First-principles data

Calculations on a neutral H interstitial in MgHfNi₄ (space group F4̄3m, no. 216) (relative to the pure elements, supercell of 24 atoms) with SevenNet-l3i5 (machine-learned potential) yield a formation energy of 0.20 eV.
Calculations on BeZnS₂ (112̄0) (space group Cm, no. 8) (7.2-Å-thick slab) with DFT (LDA) (remark: doubtful: it includes the strain energy of another functional's geometry) yield a surface energy of 0.64 J/m².
Calculations on MgYRh (space group Pnma) with r2SCAN+SOC yield a formation energy of -0.67 eV per atom.
Calculations on Ga substituting for Cd in AgCdAlTe3 (space group Cm) (1 in 6) with DFT-PBEsol yield a substitution energy of 0.94 eV.